First-principles data

Crystal, Symmetry, System, Theory, Result
tetragonal Cr₄CoMgO₈, "I4̄m2, tetragonal", -, r2SCAN+U and HSE06, C11 315 GPa; C12 114 GPa; C13 155 GPa; C33 257 GPa; C44 93.6 GPa; C66 54.7 GPa
monoclinic Ca₅As₄P₄, "C2/m, monoclinic", 600 K, DFT-r2SCAN, "κ_L ∥ a (within one 100 nm grain) 1.3 W/m·K; single-grain lattice thermal conductivity κ_l (b axis, 100 nm grain) 1.2 W/m·K; grain-interior phonon thermal conductivity parallel to c at 100 nm grain size 1.5 W/m·K"
beta-ZrNI, -, -, r2SCAN+rVV10, "rms thermal displacement of Zr atoms parallel to c at 298 K 0.075 Å; root mean square atomic displacement (Zr, ⊥ c, 298 K) 0.065 Å; rms thermal displacement of N atoms parallel to c at 298 K 0.080 Å; root mean square atomic displacement (N, ⊥ c, 298 K) 0.076 Å; rms thermal displacement of I atoms parallel to c at 298 K 0.090 Å; root mean square atomic displacement (I, ⊥ c, 298 K) 0.085 Å"
rhombohedral BiScB₂O₆, "R3̄, rhombohedral", electron transport, HSE06 + SOC, 900 K Seebeck coefficient when doped to 1e+18 carriers per cubic centimeter -788 μV/K; 900 K Seebeck coefficient when doped to 1e+19 carriers per cubic centimeter -590 μV/K; 900 K Seebeck coefficient when doped to 1e+20 carriers per cubic centimeter -392 μV/K; 900 K Seebeck coefficient when doped to 1e+21 carriers per cubic centimeter -196 μV/K